Simulation summary

| compound | system | method | remark | Zn 1s binding energy shift without final-state effects, relative to the Zn average in the defect-free film [eV] | initial-state Zn 1s core-level binding energy shift relative to the same atom in the defect-free structure [eV] |
|---|---|---|---|---|---|
| amorphous gallium-zinc oxide (1:5 Ga:Zn) | Zn atom (bonded to 4 O; to 5 O without the defect; 2.00 Å from the defect) at an O vacancy with one H 2.3 Å away (charge -1; as H on metal; the missing O was bonded to 1 Ga and 3 Zn; the metals nearest to the vacant site are Zn at 1.3 Å, Ga at 1.5 Å, Zn at 2.0 Å, Zn at 2.4 Å and Zn at 3.5 Å) | r2SCAN | not checked against measurements; a learned potential made the glass; metals trap two of the electrons, and in HSE06 such forms are almost never as stable as charge +1; without the cell's charged background, about 0.2 eV higher per unit of positive charge; with the core hole its sign may differ | 0.44 | 0.61 |